First-principles data

WC run on SnHfO3 (space group R3m) finished: directionally averaged hole effective mass (harmonic mean) = 0.885 m_e